Calculated properties

crystal; case; functional; remark; result
β-Si3N4(0001) with 6.0 NH2 and 6.0 NH per nm²; band of the antisymmetric deformation of CH3 bonded to C (4 modes per cell) at the reacting site after the step Ru(dmbd)(CO)3 → Ru(dmbd)(CO)2* + CO (dmbd = 2,3-dimethylbutadiene), 1.5 nm² cell; rev-vdW-DF2; "not checked against measurements; the product may have lower forms"; out-of-plane IR intensity per cell 8.0 km/mol
α-cristobalite SiO2(101) surface with 4.9 single silanol groups per nm²; "band of the Al-O stretch of OH bonded to Al and Hf (mixed with the Hf-O stretch of OH bonded to Al and Hf; Hf-O stretch of OH bonded to Hf and Si; one mode per cell) at the reacting site after the step Hf-O-H* + AlMe3 → Hf-O-AlMe2* + CH4 (earlier: HfCl4 binds at O-H and loses Cl as HCl, then H2O replaces the grafted group's Cl with OH, releasing HCl (three times)), 1.6 nm² cell"; DFT-PBEsol; "not checked against measurements; the product may have lower forms; less sure, as it couples to atoms that were held; rough, from few k-points"; sum of the two in-plane components of the infrared intensity per cell 20 km/mol
bare rhodium (111) substrate; "band of the symmetric C-H stretch of CH2 bonded to C and Zn (mixed with the antisymmetric C-H stretch of CH3 bonded to C; one mode per cell) at the reacting site after the step ZnEt2 → ZnEt* + Et*, 1.0 nm² cell"; r²SCAN+rVV10; "not checked against measurements; the product may have lower forms"; out-of-plane IR intensity per cell 2.5 km/mol
Si0.5Ge0.5(100), with OH on each dimer's Si and H on its Ge, on alternate sides of the row; "band of the bend of OH bonded to Si (mixed with the Si-O stretch of OH bonded to Si; motion of the slab's own bonds; 2 modes per cell) at the reacting site after the step O-H* + MoO2Cl2 → O-MoO2Cl* + HCl, 1.2 nm² cell"; DFT-PBEsol; "not checked against measurements; one random arrangement of the alloy; the product may have lower forms; rough, from few k-points"; sum of the two in-plane components of the infrared intensity per cell 210 km/mol
bare amorphous-InGaZnO4 surface; "band of the Ga-O stretch of O bonded to Al and Ga (mixed with the Al-O stretch of O bonded to Al and Ga; one mode per cell) at the reacting site after the step AlMe2* → AlMe* + Me* (earlier: AlMe3 monomer dissociates at its bond to Me), 1.2 nm² cell"; DFT-PBEsol; "not checked against measurements; one small patch, and a learned potential made the glass; the product may have lower forms; rough, from few k-points"; sum of the two in-plane components of the infrared intensity per cell 85 km/mol
H-saturated Si(100)-2×1 (two H per dimer, one on each Si); "band of the skeletal bend at C bonded to two C and O (mixed with the skeletal bend at Ir bonded to four O and Si; the 4th highest in wavenumber of 4 such; 2 modes per cell) at the reacting site after the step Si-H* + Ir(acac)3 → Si-Ir(acac)2* + Hacac, 1.2 nm² cell"; rev-vdW-DF2; "not checked against measurements; the product may have lower forms"; out-of-plane IR intensity per cell 0.0 km/mol
bare aluminum (111) substrate; "band of the antisymmetric Ru-Al stretch of Al bonded to eight Al and Ru (mixed with the motion of the slab's own bonds; one mode per cell) at the reacting site after the step RuCp2 → Ru(C5H5)* + C5H5*, 1.1 nm² cell"; r²SCAN+rVV10; "not checked against measurements; the product may have lower forms; less sure, as it couples to atoms that were held"; out-of-plane IR intensity per cell 0.0 km/mol
bare Ru(0001); "band of the C-H stretch of CH3 bonded to N (the 4th highest in wavenumber of 4 such; one mode per cell) at the reacting site after the step Ti(NMe2)4 → Ti(NMe2)3* + NMe2*, 1.0 nm² cell"; DFT-PBEsol; "not checked against measurements; the product may have lower forms"; out-of-plane IR intensity per cell 0.6 km/mol
hydroxylated α-Al2O3(0001) (15.3 bridging OH/nm²); band of the antisymmetric Mo-F stretch of F bonded to Mo (3 modes per cell) at the reacting site before the step O-MoF5* + H2O → O-MoF4(OH)* + HF (earlier: MoF6 binds at O-H and loses F as HF), 1.4 nm² cell; rev-vdW-DF2; "not checked against measurements; less sure, as it couples to atoms that were held"; out-of-plane IR intensity per cell 9.5 km/mol
bare molybdenum (110) substrate; "band of the bend of CH bonded to two C and Ru (the 5th highest in wavenumber of 6 such; 2 modes per cell) at the reacting site after the step RuCp2 → Ru(C5H5)* + C5H5*, 1.1 nm² cell"; DFT-PBEsol; "not checked against measurements; the product may have lower forms"; out-of-plane IR intensity per cell 0.0 km/mol
bare iridium (111) substrate; "band of the Ir-C stretch of CH2 bonded to C and Ir (mixed with the skeletal bend at CH2 bonded to two C; one mode per cell) at the reacting site after the step Ru(EtCp)2 → C14H17Ru* + H* (Ru(EtCp)2 dissociates at a C-H bond of an ethyl's CH3), 1.0 nm² cell"; r²SCAN+rVV10; "not checked against measurements; the product may have lower forms"; out-of-plane IR intensity per cell 0.0 km/mol
bare GaN(10-10); band of the torsion of CH3 bonded to N (one mode per cell) at the reacting site after the step Hf(NMe2)4 → Hf(NMe2)3* + NMe2*, 1.0 nm² cell; DFT-PBEsol; "not checked against measurements; the product may have lower forms"; out-of-plane IR intensity per cell 0.0 km/mol
bare gold (111) substrate; "band of the antisymmetric Si-C stretch of CH3 bonded to Si (mixed with the rock of CH3 bonded to Si; one mode per cell) at the reacting site after the step SiMe3(NMe2) → SiMe3* + NMe2*, 1.2 nm² cell"; r²SCAN+rVV10; "not checked against measurements; the real surface's full reconstruction is left out; the product may have lower forms"; out-of-plane IR intensity per cell 0.0 km/mol
clean AlAs(110); "band of the rock of CH3 bonded to C (mixed with the C-C stretch of CH3 bonded to C; the 3rd highest in wavenumber of 3 such; 3 modes per cell) at the reacting site after the step AsH2C(CH3)3(g) → AsHC(CH3)3* + H* (at two bonded surface atoms (bare Al and bare As)), 1.4 nm² cell"; rev-vdW-DF2; "not checked against measurements; the product may have lower forms"; out-of-plane IR intensity per cell 0.2 km/mol